compound  space group  system  theory  remark  result
Fe4ZrHf2Ge4  Immm  -  PBEsol  -  DOS within ~0.4 eV of E_F 0.859 states/eV per atom; spin polarization ratio near the Fermi energy -33.97 %; maximum spin magnetic moment on a single atom 1.387 μB
CoIrFe4Si2  P-4m2  -  SevenNet-l3i5 (machine-learned potential)  -  frequency of the lowest Γ-point optical mode (negative values denote imaginary frequencies) 77.17 cm^-1
CaKSbBr2Cl4  C2  -  SCAN+rVV10  doubtful  hole eff. mass (directional harmonic avg.) 3.107 m0
Ni4BPb  P4/mmm  -  PBEsol  -  mean atomic volume 12.7 Å³/atom
Pd3C  P6_322  -  rSCAN  -  DOS within ~0.2 eV of E_F 0.392 states/eV per atom
PdIn2SnO6  R3  -  r2SCAN+rVV10  doubtful: it includes the strain energy of another functional's geometry  formation energy from the elements -1.45 eV/atom
ScCa2TaO6  Fm-3m  -  BEEF-vdW  -  calculated E_g^dir 3.236 eV
CaBaP  P4/nmm  -  PET-MAD-S 1.6 (machine-learned potential)  -  formation energy from the elements -1.00 eV/atom
Ga3PdRh2La2  Amm2  -  PBEsol  -  formation energy from the elements -0.81 eV/atom
Al3Ga2Sc3P8  Cmm2  biaxially strained by +1.6% in the (001) plane  PBEsol  -  hole eff. mass (directional harmonic avg.) 1.636 m0; E_strain 2.701 meV atom⁻¹; average in-plane stress (tensile positive) 1.240 GPa
V2Zr2B3  C2/m  lattice parameters set to Zr2V2C3 values  r2SCAN  -  DOS within ~0.2 eV of E_F 0.712 states/eV per atom
NiCo5Se8  F-43m  -  MACE-MPA-0 (machine-learned potential)  -  G_Hill 37.79 GPa; Young's modulus (Voigt–Reuss–Hill average) 100.5 GPa; elastic stiffness coefficient c11 151.1 GPa; elastic stiffness coefficient c12 72.06 GPa; elastic stiffness coefficient c44 36.67 GPa; Poisson's ratio ν_H in the Hill approximation 0.330
Cd2Pb3S3Te2  R3m  +1.5% uniaxial strain parallel to [1-100]  HSE06  -  calculated E_g^dir 1.386 eV; E_strain 0.567 meV atom⁻¹; σ (uniaxial, tension positive) 0.503 GPa
AlCo2Mn  Fm-3m  biaxially strained by +1.5% in the (001) plane, cell otherwise fixed  PET-OMat-S (machine-learned potential)  -  E_strain 7.214 meV atom⁻¹; average in-plane stress (tensile positive) 6.303 GPa
GaCuPd2  P4/mmm  biaxially strained by -0.8% in the (001) plane  HISS  -  DOS within ~0.2 eV of E_F 0.143 states/eV per atom; E_strain 1.087 meV atom⁻¹; average in-plane stress (tensile positive) -1.572 GPa
Ni5V  Cmmm  -  PET-OMat-S (machine-learned potential)  -  mean atomic volume 11.0 Å³/atom
MnCa5Se6  C2/m  -  HSE06  -  maximum spin magnetic moment on a single atom 4.561 μB
HfAg2Cs2S4  C222  -  PBEsol  -  hole eff. mass (directional harmonic avg.) 0.874 m0
Pd2Sc7Te2  Imm2  -  PET-OMat-S (machine-learned potential)  -  compression modulus 74 GPa
Al3Ni4MgCa2  P-4m2  +0.8% uniaxial strain parallel to [001]  vdW-DF2  doubtful  DOS within ~0.2 eV of E_F 0.589 states/eV per atom
Cu2LuLaO6  R32  under an applied pressure of 4 GPa  sX-LDA  -  calculated band-gap energy 0.00 eV
Co2Nb  P6_3/mmc  -1.5% uniaxial strain parallel to [0001]  PBEsol+SOC  -  DOS within ~0.4 eV of E_F 1.443 states/eV per atom; maximum spin magnetic moment on a single atom 0.660 μB; largest single-atom μ_orb (magnitude) 0.046 μB
ordered PbSe0.75Te0.25  P2/c  -  MACE-MPA-0 (machine-learned potential)  -  total-energy difference E − E(ordered Imm2) -9.670 meV atom⁻¹
Zr2Hf2S7Se  P3m1  -  HSE03  -  E_onset (α = 10 μm⁻¹) 2.178 eV; reflectivity R(λ = 589 nm) 33.63 %; refractive index at 589 nm 3.726; k (589 nm) 0.346; refractive index at 193 nm 2.519; k (193 nm) 1.768
MoSeTe  P-3m1  -  TM  doubtful: it includes the strain energy of another functional's geometry  formation energy from the elements -0.52 eV/atom
Cd5TaSc4  P4/mmm  -  MACE-MPA-0 (machine-learned potential)  -  frequency of the lowest Γ-point optical mode (negative values denote imaginary frequencies) 49.93 cm^-1
YSi2 (yttrium disilicide)  I4_1/amd  lattice parameters set to USi2 values  PET-OMat-S (machine-learned potential)  -  frequency of the lowest Γ-point optical mode (negative values denote imaginary frequencies) 120.9 cm^-1
Ge2H6O2Te  Cmcm  -  SevenNet-0 (machine-learned potential)  doubtful: it includes the strain energy of another functional's geometry  formation energy from the elements 0.00 eV/atom
Mo3WS2Se6  P3m1  -  r2SCAN+rVV10  -  formation energy from the elements -0.78 eV/atom
VP (vanadium phosphide)  I4_1md  -  GAM  -  G_Hill 137.7 GPa; Young's modulus (Voigt–Reuss–Hill average) 337.0 GPa; elastic stiffness coefficient c11 351.8 GPa; elastic stiffness coefficient c12 218.3 GPa; elastic stiffness coefficient c13 115.3 GPa; elastic stiffness coefficient c33 277.8 GPa
AlHg2CuTe4  Pmn2_1  -  mBJ  -  E_onset (α = 10 μm⁻¹) 1.909 eV; reflectivity R(λ = 589 nm) 36.66 %; refractive index at 589 nm 3.809; k (589 nm) 0.965; refractive index at 193 nm 1.624; k (193 nm) 2.073
ZnHg2Cd2Se3S2  Cm  biaxially strained by +2% in the (100) plane, cell otherwise fixed  HSE06  -  calculated E_g^dir 0.928 eV; E_strain 7.457 meV atom⁻¹; average in-plane stress (tensile positive) 2.322 GPa